{"compound": "Mo2S3Te", "space_group": "P2/m", "system": "neutral S interstitial, 24-atom cell", "method": "HSE06+D3(BJ)", "remark": "doubtful: the cell, or its vacuum, may be too small for this result", "theoretical maximum gap around the Fermi energy [eV]": 0.419, "theoretical highest occupied to lowest unoccupied eigenvalue gap [eV]": 0.419}
{"compound": "Cd₄OF₆", "space_group": "P4₂/nmc", "system": "neutral Cd vacancy defect (VCd), 44 atoms per supercell", "method": "DFT-r2SCAN", "mean outward relaxation of the nearest neighbours around the defect [Å]": 0.208, "maximum host-atom displacement [Å]": 0.322}
{"compound": "MgCu₂GeTe₄", "space_group": "I4̄2m", "method": "PET-OMAD-S (machine-learned potential)", "formation energy per atom [eV/atom]": -0.22}
{"compound": "CaSc₂In₃(110) slab", "space_group": "P4/mmm", "system": "10.1-Å-thick slab", "method": "PET-OMAD-S (machine-learned potential)", "γ_surf [J/m^2]": 0.86}
{"compound": "SrPdZnGa2", "space_group": "I-4m2", "system": "(100) surface, 6.6 Å film", "method": "PET-OMat-S (machine-learned potential)", "γ_surf [J/m^2]": 0.74}
{"compound": "Co₄PdNi₃", "space_group": "C2/m", "system": "neutral Pd vacancy defect (VPd), 32-atom cell, μ_i = μ_i(pure element)", "method": "SevenNet-0 (machine-learned potential)", "defect formation energy [eV]": 0.73}
{"compound": "Ir₄NbSn₇", "space_group": "Fd3̄m", "system": "pair in the far arrangement", "method": "DFT-PBEsol", "remark": "doubtful", "DOS near E_F (about ±0.4 eV) [states/eV per atom]": 0.438, "pair interaction energy E_int (negative values indicate attraction) [eV]": 0.529}
{"compound": "CuGe", "space_group": "P6₃/mmc", "method": "DFT-PBEsol", "volume [A^3/atom]": 15.1}
{"compound": "Co₂NiPtB₄", "space_group": "Cm", "method": "SG4", "DOS near E_F (about ±0.4 eV) [states/eV per atom]": 0.440}
{"compound": "Al₈N₄P₂SbAs", "space_group": "Pm", "method": "TM", "remark": "doubtful: it includes the strain energy of another functional's geometry", "mixing energy relative to Al₄N₂PAs and Al₄N₂PSb in the R3m structure [meV/atom]": 43.97}
{"compound": "Ti₄SnC₂Se", "space_group": "P6̄m2", "method": "DFT-HSE06", "DOS near E_F (about ±0.2 eV) [states/eV per atom]": 0.349}
{"compound": "Zr₉Mo₃PdRh₅", "space_group": "P3̄1m", "system": "near configuration", "method": "DFT-HSE06", "DOS near E_F (about ±0.4 eV) [states/eV per atom]": 0.465}